crystal; case; functional; remark; ΔE_vac vs. the unmodified surface (referenced to the potential deep in the slab) [eV]
bare GaN(10-10) following hydrogen adsorption, 2.0 × 10¹⁴ cm⁻² H added; 0.99 nm^2 surface supercell; HSE06//r2SCAN+rVV10; -; -0.01
initially clean Si(111)-(2×2) adatom–rest-atom surface after adsorption of 7.8 F atoms per nm²; 1.53 nm^2 surface supercell; HSE06//r2SCAN+rVV10; "a rebuilt layer, which a real surface needn't reach; r2SCAN+rVV10 missed its lab check on level shifts"; 1.37
bare In0.5Ga0.5As(110) following chlorine adsorption, 5.5 × 10¹⁴ cm⁻² Cl added; 1.46 nm^2 surface supercell; rev-vdW-DF2//r2SCAN+rVV10; "a rebuilt layer, which a real surface needn't reach; r2SCAN+rVV10 missed its lab check on level shifts; the alloy is an ordered stand-in"; 1.59
Si0.5Ge0.5(100) with the buckled-dimer p(2×2) reconstruction, originally bare, with an adsorbed H density of 4.9 atoms nm⁻²; 1.23 nm^2 surface supercell; HSE06//r2SCAN+rVV10; "one random arrangement of the alloy; r2SCAN+rVV10 missed its lab check on level shifts"; -0.19
initially bare rutile GeO2(110), after replacing 0.9 O per nm² by S; 1.07 nm^2 surface supercell; rev-vdW-DF2//r2SCAN+rVV10; sensitive to the slab's thickness; -0.03
initially bare hexagonal La2O3(0001), after adsorbing 3.3 HF per nm²; 1.20 nm² cell; r2SCAN+rVV10; a rebuilt layer, which a real surface needn't reach; -1.27
4H-SiC(000-1) with one H on each top C atom, after adsorbing 2.0 HF per nm²; 0.98 nm^2 surface supercell; rev-vdW-DF2//r2SCAN+rVV10; "a rebuilt layer, which a real surface needn't reach; on the hexagonally stacked one of this polytype's two terraces; r2SCAN+rVV10 missed its lab check on level shifts"; 0.98
Ge(110), with one H on each top Ge atom, after replacing 0.7 H per nm² by Cl; 1.36 nm² cell; HSE06//r2SCAN+rVV10; r2SCAN+rVV10 missed its lab check on level shifts; 0.25
HCl-covered GaAs(110) (4.4 HCl/nm², initially bare); 1.35 nm^2 surface supercell; rev-vdW-DF2//r2SCAN+rVV10; r2SCAN+rVV10 missed its lab check on level shifts; 1.06
bixbyite-type Y2O3(111) with 9.3 HCl per nm² adsorbed on the clean surface; 1.94 nm^2 surface supercell; HSE06//r2SCAN+rVV10; a rebuilt layer, which a real surface needn't reach; 1.55
reconstructed hydroxylated tetragonal SrTiO3(001) with SrO termination, μ2-OH bridging two Sr plus lattice OH, after adsorption of 3.3 HCl/nm²; 1.21 nm^2 surface supercell; HSE06//r2SCAN+rVV10; a rebuilt layer, which a real surface needn't reach; 1.48
fluorinated monoclinic ZrO2(001), with 7.5 bridging F per nm², after replacing 0.9 O per nm² by 2 F each; 1.07 nm² cell; HSE06//r2SCAN+rVV10; a rebuilt layer, which a real surface needn't reach; 0.31
α-quartz SiO2(0001) surface bearing 9.7 F/nm², after uptake of 5.6 HF/nm²; 1.44 nm^2 surface supercell; RPBE//r2SCAN+rVV10; a rebuilt layer, which a real surface needn't reach; 0.29
initially clean α-Al2O3(1-102) slab in which 6.6 oxygen atoms per nm² have each been exchanged for 2 Cl; 1.22 nm^2 surface supercell; RPBE//r2SCAN+rVV10; a rebuilt layer, which a real surface needn't reach; 2.31
AlN (0001) face bearing NH3 on one in four first-layer Al atoms and NH2 on all the others, once it has adsorbed 6.0 HCl/nm²; 1.00 nm^2 surface supercell; HSE06//r2SCAN+rVV10; the polar slab has an unscreened field; 1.54
initially bare rutile TiO2(110), after replacing 5.2 O per nm² by S; 1.15 nm^2 surface supercell; HSE06//r2SCAN+rVV10; sensitive to the slab's thickness; 0.50
H-terminated diamond(100)-(2×1), one H per dimer atom, after adsorption of 4.0 HF per nm²; 1.01 nm^2 surface supercell; r2SCAN+rVV10; "a rebuilt layer, which a real surface needn't reach; this method missed its lab check on level shifts"; 0.83
reconstructed, initially clean β-Si3N4(0001) surface with 2.7 adsorbed Cl atoms per nm²; 1.50 nm^2 surface supercell; HSE06//r2SCAN+rVV10; a rebuilt layer, which a real surface needn't reach; 0.26
HCl-covered Cu2O(111) (7.3 HCl/nm², initially bare); 1.24 nm^2 surface supercell; r2SCAN+rVV10; a rebuilt layer, which a real surface needn't reach; 0.23
bare InP(110) following oxygen adsorption, 16.3 × 10¹⁴ cm⁻² O added; 1.47 nm^2 surface supercell; r2SCAN+rVV10; "a rebuilt layer, which a real surface needn't reach; this method missed its lab check on level shifts"; 1.20